Relaxed structures from a DFT study of Al(CH3CH(CH2)CH3)3I adsorbed on Al/Cu-terminated η2-CuAl(001) (axes b < c < a)

They can include metastable forms and reference structures, such as a clean host or a free molecule. Learned potentials proposed many of the starting structures, and made any amorphous part.

A slab (Al73C12Cu66H27I), relaxed in rev-vdW-DF2 with the first 96 atoms held:
179
Lattice="12.7364 0 0 -3.9308 11.6078 0 0 0 32.5" pbc="T T F"
Al 2.988 1.012 6
Al 9.356 1.012 6
Cu 0.957 2.48 6.026
Cu 7.325 2.48 6.026
Al 1.677 4.881 6
Al 8.045 4.881 6
Cu -0.354 6.35 6.026
Cu 6.015 6.35 6.026
Al 0.367 8.75 6
Al 6.735 8.75 6
Cu -1.664 10.219 6.026
Cu 4.704 10.219 6.026
Al 0.236 0.08 6.053
Al 6.604 0.08 6.053
Al -1.074 3.949 6.053
Al 5.294 3.949 6.053
Al -2.385 7.819 6.053
Al 3.984 7.819 6.053
Cu 3.058 3.192 7.314
Cu 9.426 3.192 7.314
Cu 1.748 7.061 7.314
Cu 8.116 7.061 7.314
Cu 0.438 10.931 7.314
Cu 6.806 10.931 7.314
Cu 5.284 1.789 7.399
Cu 11.652 1.789 7.399
Cu 3.973 5.659 7.399
Cu 10.341 5.659 7.399
Cu 2.663 9.528 7.399
Cu 9.031 9.528 7.399
Al 0.909 2.464 8.638
Al 7.277 2.464 8.638
Al -0.401 6.334 8.638
Al 5.967 6.334 8.638
Al -1.711 10.203 8.638
Al 4.657 10.203 8.638
Al 3.487 1.181 8.86
Al 9.855 1.181 8.86
Al 2.177 5.05 8.86
Al 8.545 5.05 8.86
Al 0.866 8.919 8.86
Al 7.235 8.919 8.86
Al 4.754 3.767 9.083
Al 11.123 3.767 9.083
Al 3.444 7.636 9.083
Al 9.812 7.636 9.083
Al 2.134 11.505 9.083
Al 8.502 11.505 9.083
Cu 1.69 0.572 10.321
Cu 8.059 0.572 10.321
Cu 0.38 4.442 10.321
Cu 6.748 4.442 10.321
Cu -0.93 8.311 10.321
Cu 5.438 8.311 10.321
Cu 2.605 3.039 10.406
Cu 8.974 3.039 10.406
Cu 1.295 6.908 10.406
Cu 7.663 6.908 10.406
Cu -0.015 10.777 10.406
Cu 6.353 10.777 10.406
Al 3.986 1.35 11.72
Al 10.354 1.35 11.72
Al 0.37 2.282 11.668
Al 6.738 2.282 11.668
Cu 4.707 3.75 11.694
Cu 11.075 3.75 11.694
Al 2.676 5.219 11.72
Al 9.044 5.219 11.72
Al -0.941 6.151 11.668
Al 5.427 6.151 11.668
Cu 3.397 7.62 11.694
Cu 9.765 7.62 11.694
Al 1.366 9.088 11.72
Al 7.734 9.088 11.72
Al -2.251 10.02 11.668
Al 4.117 10.02 11.668
Cu 2.086 11.489 11.694
Cu 8.455 11.489 11.694
Cu 1.75 0.593 12.982
Cu 8.119 0.593 12.982
Cu 0.44 4.462 12.982
Cu 6.808 4.462 12.982
Cu -0.87 8.331 12.982
Cu 5.498 8.331 12.982
Cu 2.666 3.059 13.067
Cu 9.034 3.059 13.067
Cu 1.355 6.928 13.067
Cu 7.723 6.928 13.067
Cu 0.045 10.798 13.067
Cu 6.413 10.798 13.067
Al 4.659 3.734 14.305
Al 11.028 3.734 14.305
Al 3.349 7.604 14.305
Al 9.717 7.604 14.305
Al 2.039 11.473 14.305
Al 8.407 11.473 14.305
Al 5.907 6.311 14.549
Al 7.22 2.442 14.552
Al 0.867 2.454 14.569
Al -0.425 6.323 14.59
Al -1.77 10.178 14.552
Al 4.599 10.182 14.553
Al 2.141 5.03 14.732
Al 3.434 1.147 14.762
Al 9.792 1.16 14.775
Al 8.477 5.029 14.769
Al 0.804 8.926 14.761
Al 7.171 8.895 14.779
Cu 10.484 5.71 16.046
Cu 5.43 1.838 16.08
Cu 11.802 1.84 16.074
Cu 4.123 5.709 16.076
Cu 2.814 9.574 16.082
Cu 9.183 9.573 16.079
Cu 1.211 0.425 16.173
Cu 7.584 0.41 16.175
Cu -0.093 4.289 16.164
Cu 6.266 4.276 16.174
Cu -1.394 8.123 16.184
Cu 4.959 8.148 16.175
Al 3.946 3.493 17.138
Al 10.343 3.515 17.133
Al 2.634 7.354 17.148
Al 7.729 11.239 17.147
Cu 1.998 4.988 17.229
Al 9.054 7.371 17.17
Al 1.355 11.237 17.151
Cu 3.307 1.121 17.271
Cu 9.689 1.128 17.294
Al 7.685 2.603 17.334
Cu 8.371 4.995 17.284
Al 6.376 6.471 17.327
Cu 0.693 8.846 17.269
Cu 7.07 8.858 17.297
Al -1.304 10.331 17.319
Al 5.069 10.34 17.333
Al 1.255 2.596 17.435
Al -0.059 6.423 17.528
H -0.339 2.705 19.186
H 0.697 0.397 19.275
H 1.457 2.842 19.549
H 4.693 4.295 19.732
H 2.339 5.047 19.754
C 0.469 2.462 19.907
H 4.117 6.743 19.967
I -0.914 6.119 20.07
H 11.091 0.701 20.162
C 0.526 0.959 20.223
H 3.671 3.038 20.49
H 10.11 3.247 20.47
C 4.043 4.069 20.599
H 2.666 0.928 20.669
C 2.903 5.081 20.721
C 11.947 0.437 20.805
C 3.461 6.503 20.824
H 2.646 7.245 20.85
H 8.045 10.947 20.895
C 1.712 0.628 21.132
H 8.491 3.438 21.176
H -2.168 11.155 21.337
C 9.526 3.129 21.398
Al 0.242 3.838 21.418
H 4.683 4.097 21.498
H 9.509 2.056 21.648
H 4.055 6.622 21.745
H 11.755 0.856 21.803
C 1.956 4.731 21.892
H 1.627 1.15 22.101
H 10.059 5.014 22.259
H 1.668 5.653 22.43
C 10.113 3.948 22.551
H 2.501 4.122 22.64
C -1.146 3.607 22.828
H 11.648 2.562 23.195
H 8.204 4.064 23.621
H -0.798 4.224 23.68
C 9.252 3.778 23.807
H 9.26 2.726 24.14
H 9.631 4.393 24.636

A slab (Al73C12Cu66H27I), relaxed in rev-vdW-DF2 with the first 96 atoms held:
179
Lattice="12.7364 0 0 -3.9308 11.6078 0 0 0 32.5" pbc="T T F"
Al 2.988 1.012 6
Al 9.356 1.012 6
Cu 0.957 2.48 6.026
Cu 7.325 2.48 6.026
Al 1.677 4.881 6
Al 8.045 4.881 6
Cu -0.354 6.35 6.026
Cu 6.015 6.35 6.026
Al 0.367 8.75 6
Al 6.735 8.75 6
Cu -1.664 10.219 6.026
Cu 4.704 10.219 6.026
Al 0.236 0.08 6.053
Al 6.604 0.08 6.053
Al -1.074 3.949 6.053
Al 5.294 3.949 6.053
Al -2.385 7.819 6.053
Al 3.984 7.819 6.053
Cu 3.058 3.192 7.314
Cu 9.426 3.192 7.314
Cu 1.748 7.061 7.314
Cu 8.116 7.061 7.314
Cu 0.438 10.931 7.314
Cu 6.806 10.931 7.314
Cu 5.284 1.789 7.399
Cu 11.652 1.789 7.399
Cu 3.973 5.659 7.399
Cu 10.341 5.659 7.399
Cu 2.663 9.528 7.399
Cu 9.031 9.528 7.399
Al 0.909 2.464 8.638
Al 7.277 2.464 8.638
Al -0.401 6.334 8.638
Al 5.967 6.334 8.638
Al -1.711 10.203 8.638
Al 4.657 10.203 8.638
Al 3.487 1.181 8.86
Al 9.855 1.181 8.86
Al 2.177 5.05 8.86
Al 8.545 5.05 8.86
Al 0.866 8.919 8.86
Al 7.235 8.919 8.86
Al 4.754 3.767 9.083
Al 11.123 3.767 9.083
Al 3.444 7.636 9.083
Al 9.812 7.636 9.083
Al 2.134 11.505 9.083
Al 8.502 11.505 9.083
Cu 1.69 0.572 10.321
Cu 8.059 0.572 10.321
Cu 0.38 4.442 10.321
Cu 6.748 4.442 10.321
Cu -0.93 8.311 10.321
Cu 5.438 8.311 10.321
Cu 2.605 3.039 10.406
Cu 8.974 3.039 10.406
Cu 1.295 6.908 10.406
Cu 7.663 6.908 10.406
Cu -0.015 10.777 10.406
Cu 6.353 10.777 10.406
Al 3.986 1.35 11.72
Al 10.354 1.35 11.72
Al 0.37 2.282 11.668
Al 6.738 2.282 11.668
Cu 4.707 3.75 11.694
Cu 11.075 3.75 11.694
Al 2.676 5.219 11.72
Al 9.044 5.219 11.72
Al -0.941 6.151 11.668
Al 5.427 6.151 11.668
Cu 3.397 7.62 11.694
Cu 9.765 7.62 11.694
Al 1.366 9.088 11.72
Al 7.734 9.088 11.72
Al -2.251 10.02 11.668
Al 4.117 10.02 11.668
Cu 2.086 11.489 11.694
Cu 8.455 11.489 11.694
Cu 1.75 0.593 12.982
Cu 8.119 0.593 12.982
Cu 0.44 4.462 12.982
Cu 6.808 4.462 12.982
Cu -0.87 8.331 12.982
Cu 5.498 8.331 12.982
Cu 2.666 3.059 13.067
Cu 9.034 3.059 13.067
Cu 1.355 6.928 13.067
Cu 7.723 6.928 13.067
Cu 0.045 10.798 13.067
Cu 6.413 10.798 13.067
Al 4.659 3.734 14.305
Al 11.028 3.734 14.305
Al 3.349 7.604 14.305
Al 9.717 7.604 14.305
Al 2.039 11.473 14.305
Al 8.407 11.473 14.305
Al 0.85 2.442 14.549
Al 7.221 2.445 14.548
Al 5.91 6.311 14.546
Al -1.768 10.185 14.548
Al 4.591 10.179 14.536
Al -0.453 6.313 14.551
Al 9.788 1.138 14.822
Al 3.423 1.162 14.77
Al 2.111 5.025 14.776
Al 8.487 5.047 14.755
Al 0.806 8.903 14.769
Al 7.169 8.897 14.775
Cu 5.435 1.842 16.068
Cu 11.794 1.839 16.061
Cu 4.124 5.7 16.075
Cu 10.494 5.717 16.07
Cu 2.818 9.575 16.076
Cu 9.185 9.57 16.071
Cu 1.211 0.409 16.181
Cu 7.597 0.427 16.189
Cu -0.098 4.276 16.183
Cu 6.28 4.278 16.152
Cu -1.4 8.148 16.166
Cu 4.967 8.14 16.157
Al 10.324 3.508 17.135
Al 2.674 7.365 17.147
Al 1.365 11.237 17.138
Al 7.729 11.232 17.136
Al 4.007 3.508 17.192
Al 9.045 7.374 17.16
Cu 3.324 1.121 17.28
Al 1.323 2.6 17.333
Cu 2.016 4.985 17.295
Cu 8.377 4.996 17.26
Al 0.015 6.468 17.331
Al 6.382 6.467 17.32
Cu 0.701 8.858 17.28
Cu 7.067 8.86 17.291
Al -1.297 10.339 17.327
Al 5.061 10.326 17.312
Cu 9.691 1.132 17.394
Al 7.626 2.616 17.411
H 6.825 1.545 19.1
H 5.191 3.424 19.118
H 7.77 3.068 19.586
H 4.538 10.071 19.592
C 6.945 2.37 19.843
H 2.442 8.67 19.75
H 3.936 7.688 19.926
I 10.369 1.377 20.059
C 5.634 3.101 20.109
H 4.415 1.288 20.159
H 6.572 5.052 20.375
C 3.324 8.485 20.387
H 2.365 10.989 20.46
C 4.134 9.767 20.598
C 4.594 2.192 20.764
H 3.631 2.713 20.881
C 5.854 4.394 20.894
H 4.909 4.945 21.015
H 5.965 8.674 21.062
C 3.261 10.92 21.113
Al 7.856 1.198 21.285
H 2.955 8.102 21.354
C 5.341 9.476 21.488
H 5.977 10.362 21.621
H 4.93 1.872 21.764
H 6.257 4.182 21.896
H 2.861 10.628 22.105
H 5.003 9.145 22.485
H 8.503 3.145 22.77
C 8.031 2.173 23.013
H 10.343 0.509 23.233
H 6.988 2.426 23.294
H 10.732 2.195 23.639
C 10.211 1.293 23.996
H 4.181 11.097 23.994
C 8.727 1.567 24.247
C 8.022 0.299 24.736
H 6.95 0.478 24.911
H 10.712 0.95 24.914
H 8.668 2.308 25.068
H 4.532 11.546 25.677

A slab (Al73C12Cu66H27I), relaxed in rev-vdW-DF2 with the first 96 atoms held:
179
Lattice="12.7364 0 0 -3.9308 11.6078 0 0 0 32.5" pbc="T T F"
Al 2.988 1.012 6
Al 9.356 1.012 6
Cu 0.957 2.48 6.026
Cu 7.325 2.48 6.026
Al 1.677 4.881 6
Al 8.045 4.881 6
Cu -0.354 6.35 6.026
Cu 6.015 6.35 6.026
Al 0.367 8.75 6
Al 6.735 8.75 6
Cu -1.664 10.219 6.026
Cu 4.704 10.219 6.026
Al 0.236 0.08 6.053
Al 6.604 0.08 6.053
Al -1.074 3.949 6.053
Al 5.294 3.949 6.053
Al -2.385 7.819 6.053
Al 3.984 7.819 6.053
Cu 3.058 3.192 7.314
Cu 9.426 3.192 7.314
Cu 1.748 7.061 7.314
Cu 8.116 7.061 7.314
Cu 0.438 10.931 7.314
Cu 6.806 10.931 7.314
Cu 5.284 1.789 7.399
Cu 11.652 1.789 7.399
Cu 3.973 5.659 7.399
Cu 10.341 5.659 7.399
Cu 2.663 9.528 7.399
Cu 9.031 9.528 7.399
Al 0.909 2.464 8.638
Al 7.277 2.464 8.638
Al -0.401 6.334 8.638
Al 5.967 6.334 8.638
Al -1.711 10.203 8.638
Al 4.657 10.203 8.638
Al 3.487 1.181 8.86
Al 9.855 1.181 8.86
Al 2.177 5.05 8.86
Al 8.545 5.05 8.86
Al 0.866 8.919 8.86
Al 7.235 8.919 8.86
Al 4.754 3.767 9.083
Al 11.123 3.767 9.083
Al 3.444 7.636 9.083
Al 9.812 7.636 9.083
Al 2.134 11.505 9.083
Al 8.502 11.505 9.083
Cu 1.69 0.572 10.321
Cu 8.059 0.572 10.321
Cu 0.38 4.442 10.321
Cu 6.748 4.442 10.321
Cu -0.93 8.311 10.321
Cu 5.438 8.311 10.321
Cu 2.605 3.039 10.406
Cu 8.974 3.039 10.406
Cu 1.295 6.908 10.406
Cu 7.663 6.908 10.406
Cu -0.015 10.777 10.406
Cu 6.353 10.777 10.406
Al 3.986 1.35 11.72
Al 10.354 1.35 11.72
Al 0.37 2.282 11.668
Al 6.738 2.282 11.668
Cu 4.707 3.75 11.694
Cu 11.075 3.75 11.694
Al 2.676 5.219 11.72
Al 9.044 5.219 11.72
Al -0.941 6.151 11.668
Al 5.427 6.151 11.668
Cu 3.397 7.62 11.694
Cu 9.765 7.62 11.694
Al 1.366 9.088 11.72
Al 7.734 9.088 11.72
Al -2.251 10.02 11.668
Al 4.117 10.02 11.668
Cu 2.086 11.489 11.694
Cu 8.455 11.489 11.694
Cu 1.75 0.593 12.982
Cu 8.119 0.593 12.982
Cu 0.44 4.462 12.982
Cu 6.808 4.462 12.982
Cu -0.87 8.331 12.982
Cu 5.498 8.331 12.982
Cu 2.666 3.059 13.067
Cu 9.034 3.059 13.067
Cu 1.355 6.928 13.067
Cu 7.723 6.928 13.067
Cu 0.045 10.798 13.067
Cu 6.413 10.798 13.067
Al 4.659 3.734 14.305
Al 11.028 3.734 14.305
Al 3.349 7.604 14.305
Al 9.717 7.604 14.305
Al 2.039 11.473 14.305
Al 8.407 11.473 14.305
Al -0.465 6.312 14.543
Al 0.851 2.442 14.552
Al 7.228 2.452 14.558
Al 5.949 6.328 14.596
Al -1.77 10.181 14.551
Al 4.601 10.176 14.555
Al 8.514 5.033 14.722
Al 9.805 1.148 14.757
Al 3.427 1.161 14.774
Al 2.11 5.029 14.766
Al 0.803 8.894 14.779
Al 7.171 8.924 14.767
Cu 4.116 5.712 16.042
Cu 5.439 1.843 16.078
Cu 11.8 1.839 16.081
Cu 10.493 5.711 16.074
Cu 2.813 9.577 16.078
Cu 9.181 9.571 16.082
Cu 1.218 0.409 16.176
Cu 7.585 0.422 16.169
Cu -0.103 4.277 16.175
Cu 6.276 4.293 16.152
Cu 4.972 8.12 16.195
Cu -1.407 8.151 16.179
Al 3.987 3.522 17.143
Al 8.999 7.353 17.148
Al 10.317 3.498 17.15
Cu 8.362 4.995 17.209
Al 2.689 7.374 17.171
Al 7.726 11.231 17.151
Al 1.39 11.253 17.19
Cu 3.328 1.133 17.288
Cu 9.687 1.113 17.262
Al 1.324 2.607 17.327
Cu 2.007 4.996 17.278
Al 0.018 6.477 17.313
Cu 7.058 8.839 17.28
Cu 0.708 8.867 17.299
Al -1.284 10.348 17.324
Al 5.062 10.331 17.326
Al 7.651 2.597 17.402
Al 6.292 6.413 17.555
H 6.408 3.036 19.109
H 6.345 0.528 19.257
H 8.09 2.395 19.537
H 10.162 3.687 19.722
H -1.414 5.909 19.778
C 7.029 2.492 19.86
H 8.798 5.684 19.952
H 4.361 1.821 20.102
I 5.38 5.946 20.093
C 6.431 1.129 20.204
H -0.349 4.6 20.371
C -1.274 5.163 20.581
H 8.36 0.22 20.673
C 10.238 4.248 20.686
C 5.018 1.246 20.776
H 4.567 0.25 20.91
C 8.939 5.053 20.854
C 7.36 0.335 21.123
Al 7.249 4.046 21.191
H 3.027 10.937 21.318
H -1.13 5.72 21.522
H 11.359 2.619 21.624
H 9.07 5.776 21.684
H 5.03 1.752 21.753
H 9.6 2.496 21.843
C 10.442 3.206 21.788
H 7.479 0.845 22.092
H 10.528 3.695 22.773
H 5.301 3.773 22.78
C 6.386 3.884 22.971
H 6.526 6.006 23.409
H 6.688 2.936 23.46
H 8.797 5.007 23.82
C 6.609 5.047 23.959
C 8.005 4.984 24.583
H 4.532 5.153 24.629
C 5.541 5.059 25.058
H 8.124 4.051 25.158
H 8.175 5.826 25.271
H 5.574 4.12 25.634
H 5.692 5.894 25.761

A slab (Al73C12Cu66H27I), relaxed in rev-vdW-DF2 with the first 96 atoms held:
179
Lattice="12.7364 0 0 -3.9308 11.6078 0 0 0 32.5" pbc="T T F"
Al 2.988 1.012 6
Al 9.356 1.012 6
Cu 0.957 2.48 6.026
Cu 7.325 2.48 6.026
Al 1.677 4.881 6
Al 8.045 4.881 6
Cu -0.354 6.35 6.026
Cu 6.015 6.35 6.026
Al 0.367 8.75 6
Al 6.735 8.75 6
Cu -1.664 10.219 6.026
Cu 4.704 10.219 6.026
Al 0.236 0.08 6.053
Al 6.604 0.08 6.053
Al -1.074 3.949 6.053
Al 5.294 3.949 6.053
Al -2.385 7.819 6.053
Al 3.984 7.819 6.053
Cu 3.058 3.192 7.314
Cu 9.426 3.192 7.314
Cu 1.748 7.061 7.314
Cu 8.116 7.061 7.314
Cu 0.438 10.931 7.314
Cu 6.806 10.931 7.314
Cu 5.284 1.789 7.399
Cu 11.652 1.789 7.399
Cu 3.973 5.659 7.399
Cu 10.341 5.659 7.399
Cu 2.663 9.528 7.399
Cu 9.031 9.528 7.399
Al 0.909 2.464 8.638
Al 7.277 2.464 8.638
Al -0.401 6.334 8.638
Al 5.967 6.334 8.638
Al -1.711 10.203 8.638
Al 4.657 10.203 8.638
Al 3.487 1.181 8.86
Al 9.855 1.181 8.86
Al 2.177 5.05 8.86
Al 8.545 5.05 8.86
Al 0.866 8.919 8.86
Al 7.235 8.919 8.86
Al 4.754 3.767 9.083
Al 11.123 3.767 9.083
Al 3.444 7.636 9.083
Al 9.812 7.636 9.083
Al 2.134 11.505 9.083
Al 8.502 11.505 9.083
Cu 1.69 0.572 10.321
Cu 8.059 0.572 10.321
Cu 0.38 4.442 10.321
Cu 6.748 4.442 10.321
Cu -0.93 8.311 10.321
Cu 5.438 8.311 10.321
Cu 2.605 3.039 10.406
Cu 8.974 3.039 10.406
Cu 1.295 6.908 10.406
Cu 7.663 6.908 10.406
Cu -0.015 10.777 10.406
Cu 6.353 10.777 10.406
Al 3.986 1.35 11.72
Al 10.354 1.35 11.72
Al 0.37 2.282 11.668
Al 6.738 2.282 11.668
Cu 4.707 3.75 11.694
Cu 11.075 3.75 11.694
Al 2.676 5.219 11.72
Al 9.044 5.219 11.72
Al -0.941 6.151 11.668
Al 5.427 6.151 11.668
Cu 3.397 7.62 11.694
Cu 9.765 7.62 11.694
Al 1.366 9.088 11.72
Al 7.734 9.088 11.72
Al -2.251 10.02 11.668
Al 4.117 10.02 11.668
Cu 2.086 11.489 11.694
Cu 8.455 11.489 11.694
Cu 1.75 0.593 12.982
Cu 8.119 0.593 12.982
Cu 0.44 4.462 12.982
Cu 6.808 4.462 12.982
Cu -0.87 8.331 12.982
Cu 5.498 8.331 12.982
Cu 2.666 3.059 13.067
Cu 9.034 3.059 13.067
Cu 1.355 6.928 13.067
Cu 7.723 6.928 13.067
Cu 0.045 10.798 13.067
Cu 6.413 10.798 13.067
Al 4.659 3.734 14.305
Al 11.028 3.734 14.305
Al 3.349 7.604 14.305
Al 9.717 7.604 14.305
Al 2.039 11.473 14.305
Al 8.407 11.473 14.305
Al 0.857 2.448 14.548
Al 7.217 2.445 14.54
Al -0.457 6.313 14.54
Al 5.909 6.307 14.546
Al -1.769 10.18 14.533
Al 4.585 10.181 14.528
Al 0.822 8.903 14.745
Al 3.435 1.162 14.765
Al 9.803 1.157 14.771
Al 2.127 5.034 14.765
Al 8.487 5.035 14.778
Al 7.184 8.907 14.766
Cu 7.609 0.416 16.141
Cu 5.451 1.821 16.084
Cu 11.813 1.844 16.078
Cu 10.503 5.71 16.078
Cu 4.118 5.753 16.096
Cu 4.994 8.159 16.118
Cu 2.826 9.566 16.082
Cu 9.198 9.584 16.076
Cu 1.237 0.418 16.166
Cu -0.079 4.288 16.17
Cu 6.284 4.288 16.164
Cu -1.385 8.153 16.157
Al 4.016 3.525 17.148
Al 10.372 3.512 17.172
Al 9.07 7.38 17.168
Cu 0.737 8.876 17.242
Al 7.764 11.251 17.175
Cu 3.358 1.133 17.278
Cu 9.706 1.127 17.291
Al 1.357 2.616 17.313
Al 7.705 2.607 17.307
Cu 2.041 5.013 17.273
Cu 8.39 5 17.298
Al 0.098 6.507 17.271
Al 6.384 6.483 17.324
Cu 7.097 8.864 17.281
Al 5.104 10.338 17.275
Al -1.222 10.365 17.262
Al 1.485 11.263 17.329
Al 2.81 7.447 17.458
H 6.258 1.843 19.19
H 3.146 11.12 19.189
H 1.341 11.067 19.485
H 0.31 8.888 19.814
H -2.01 9.74 19.84
C 2.331 11.399 19.888
H -1.528 7.267 20.086
I 3.52 7.684 20.058
C 6.265 1.299 20.172
H 4.093 1.489 20.319
H 8.436 1.438 20.374
H 5.393 10.509 20.445
H -0.922 10.957 20.57
C -1.332 9.941 20.692
C -0.232 8.885 20.793
C 4.996 1.74 20.901
C 7.526 1.764 20.901
H -0.059 6.714 20.939
C -0.843 7.488 20.925
H 7.547 2.864 20.967
H 4.996 2.828 21.073
H 7.007 10.25 21.141
Al 2.494 10.028 21.41
C 5.985 10.593 21.372
H 9.971 0.054 21.638
H -1.954 9.94 21.604
H 4.914 1.243 21.883
H 7.568 1.362 21.924
H -1.419 7.403 21.861
C 0.759 9.209 21.935
H 5.38 8.717 22.202
H 1.03 8.28 22.47
C 5.372 9.779 22.513
H 0.256 9.838 22.695
C 3.911 10.176 22.804
H 3.901 11.214 23.194
H 3.542 9.557 23.646
H 7.279 9.566 23.571
C 6.245 9.893 23.768
H 6.283 10.938 24.117
H 5.845 9.28 24.588
